Q: What does r2SCAN give for a neutral Co antisite on the Pt site in Co-Pt-Ni compound Co2PtNi [P4/mmm, #123] (vs. pure elements, 32 atoms/cell)?
A: The ΔE_f is 0.61 eV.

Task: estimate the r2SCAN result for a neutral W vacancy (site 1 of 7) in Ta3W13 [Amm2] (32-atom cell, Ta-rich).
Answer: ΔE_f 4.08 eV

Task: estimate the MACE-MPA-0 (machine-learned potential) result for neutral interstitial O in Sr-Ir-Ag-Ga compound Sr2Ir3AgGa4 [P-4m2, #115] (vs. pure elements, 30 atoms/cell).
Answer: ΔE_f -1.91 eV

Q: What does optB88-vdW give for a neutral Pt vacancy (site 2 of 4) in Pt2 S3 Se1 [P3m1, #156] (vs. pure elements, 36 atoms/cell) (remark: doubtful: it includes the strain energy of another functional's geometry)?
A: The ΔE_f is 3.14 eV.

Q: What does PET-OMat-S (machine-learned potential) give for a neutral Si vacancy (site 8 of 10) in C2 Ge1 Si13 [Cm, #8] (vs. pure elements, 32 atoms/cell)?
A: The ΔE_f is 1.80 eV.

Task: estimate the r2SCAN+rVV10 result for a neutral S antisite on the Mg site in magnesium chromium cobalt sulfide Mg2CrCo3S8 [R-3m, #166] (vs. pure elements, 28 atoms/cell) (remark: not the ground state).
Answer: ΔE_f 4.44 eV

Q: What does SevenNet-l3i5 (machine-learned potential) give for neutral interstitial Cu in As1 Te2 Tl1 [R3m, #160] (vs. pure elements, 28 atoms/cell)?
A: The ΔE_f is 0.04 eV.

Task: estimate the r2SCAN+D3(BJ)-ATM+SOC result for a neutral Li self-interstitial in lithium silver iodide LiAg3I4 [I-42m, #121] (vs. pure elements, 32 atoms/cell) (remark: doubtful: it includes the strain energy of another functional's geometry).
Answer: ΔE_f 0.51 eV

Q: What does LDA give for a neutral Ir-on-Zr antisite in ZrIr5P [P4/mmm] (28-atom cell, from the pure elements) (remark: doubtful: it includes the strain energy of another functional's geometry)?
A: The ΔE_f is 4.22 eV.

Task: estimate the r2SCAN+SOC result for a neutral N vacancy in niobium molybdenum nitride NbMoN2 [P-6m2, #187] (vs. pure elements, 36 atoms/cell) (remark: doubtful: it includes the strain energy of another functional's geometry).
Answer: ΔE_f 1.88 eV

Q: What does r2SCAN give for a neutral As vacancy (site 4 of 5) in As5 Ga2 In4 P1 [Pmm2, #25] (vs. pure elements, 24 atoms/cell)?
A: The ΔE_f is 2.53 eV.

Task: estimate the optB88-vdW result for neutral interstitial Cu in Ge3 Sn2 Te5 [Cm, #8] (vs. pure elements, 40 atoms/cell) (remark: doubtful: it includes the strain energy of another functional's geometry).
Answer: ΔE_f 1.58 eV

Task: estimate the MACE-MPA-0 (machine-learned potential) result for a neutral Pt-on-Pd antisite (site 1 of 7) in PtPd14Cu [Amm2] (48-atom cell, from the pure elements).
Answer: ΔE_f -0.11 eV

Task: estimate the r2SCAN result for a neutral Cd vacancy (site 4 of 6) in Cd6S4SeTe [P3m1] (36-atom cell, from the pure elements).
Answer: ΔE_f 3.60 eV

Q: What does HSE06 give for a neutral Ca antisite on the La site in Ca-La-Ru compound Ca2La2Ru [P4/mmm, #123] (vs. pure elements, 30 atoms/cell) (remark: doubtful: it includes the strain energy of another functional's geometry)?
A: The ΔE_f is 0.25 eV.

Task: estimate the MACE-MPA-0 (machine-learned potential) result for a neutral F vacancy (site 2 of 3) in palladium fluoride PdF5 [C2/c, #15] (36-atom cell, Pd-rich growth conditions) (remark: doubtful: it includes the strain energy of another functional's geometry).
Answer: ΔE_f -0.13 eV

Task: estimate the PBEsol result for a neutral Ca vacancy in Ca-Au-Ga compound Ca2AuGa [P4/mmm, #123] (vs. pure elements, 32 atoms/cell).
Answer: ΔE_f 1.34 eV

Q: What does BLYP give for a neutral Ti vacancy in calcium lead titanium oxide CaPbTi2O6 [Amm2, #38] (vs. pure elements, 30 atoms/cell) (remark: doubtful: it includes the strain energy of another functional's geometry)?
A: The ΔE_f is 13.35 eV.

Task: estimate the LDA result for a neutral Ga vacancy in Ba-Rh-Pd-Ga compound Ba2RhPdGa [P4/nmm, #129] (vs. pure elements, 30 atoms/cell) (remark: doubtful: it includes the strain energy of another functional's geometry).
Answer: ΔE_f 2.66 eV

Task: estimate the PBEsol result for a neutral As vacancy (site 2 of 5) in As5 Ga7 P1 Sb1 [Cm, #8] (vs. pure elements, 42 atoms/cell) (remark: doubtful).
Answer: ΔE_f 3.17 eV

Task: estimate the PBEsol result for a neutral Mg-on-Al antisite in Mg4La5Al [P4/mmm] (40-atom cell, from the pure elements).
Answer: ΔE_f 0.45 eV

Q: What does r2SCAN+rVV10 give for a neutral S vacancy in Li2SO4 [Cmcm] (42-atom cell, from the pure elements) (remark: doubtful: it includes the strain energy of another functional's geometry)?
A: The ΔE_f is 9.54 eV.

Task: estimate the HSE06 result for a neutral Zn vacancy (8-fold site) in Mg-Pt-Zn compound Mg5PtZn4 [P4/mmm, #123] (vs. pure elements, 40 atoms/cell) (remark: doubtful: it includes the strain energy of another functional's geometry).
Answer: ΔE_f 0.35 eV

Q: What does r2SCAN+SOC give for a neutral As self-interstitial in yttrium platinum arsenide YPtAs [P6_3/mmc, #194] (vs. pure elements, 36 atoms/cell) (remark: doubtful: it includes the strain energy of another functional's geometry)?
A: The ΔE_f is 1.54 eV.

Task: estimate the PBEsol result for a neutral Al vacancy (next to 4 N) in Al5 As1 N4 [Cm, #8] (vs. pure elements, 30 atoms/cell).
Answer: ΔE_f 5.75 eV

Q: What does r2SCAN give for a neutral Y antisite on the Zn site in yttrium zinc silicide Y3Zn2Si4 [C2/m, #12] (vs. pure elements, 27 atoms/cell)?
A: The ΔE_f is 3.45 eV.

Task: estimate the r2SCAN result for a neutral Ga-on-Al antisite (site 2 of 4) in InGa3Al4P8 [R3m] (48-atom cell, from the pure elements).
Answer: ΔE_f 0.45 eV

Q: What does r2SCAN give for a neutral Ag vacancy in Sc-Au-Ag-Ga compound Sc4Au2AgGa [R-3m, #166] (vs. pure elements, 32 atoms/cell)?
A: The ΔE_f is 0.96 eV.

Q: What does GAM give for a neutral S antisite on the Se site (3-fold site) in a sheet of S4 Sb6 Se2 Te3 (vs. pure elements, 30 atoms/cell) (remark: doubtful: it includes the strain energy of another functional's geometry)?
A: The ΔE_f is 0.03 eV.

Q: What does vdW-DF3-opt2 give for a neutral Ga vacancy (site 2 of 2) in gallium aluminum antimonide Ga2AlSb3 [P6_3mc, #186] (vs. pure elements, 36 atoms/cell) (remark: doubtful: it includes the strain energy of another functional's geometry)?
A: The ΔE_f is 1.78 eV.

Q: What does PBEsol give for a neutral H vacancy in As1 Fr1 H1 [C2/m, #12] (vs. pure elements, 36 atoms/cell)?
A: The ΔE_f is 0.53 eV.

Task: estimate the HSE06 result for a neutral As vacancy in KAsS3 [P21] (30-atom cell, from the pure elements) (remark: doubtful: it includes the strain energy of another functional's geometry).
Answer: ΔE_f 1.88 eV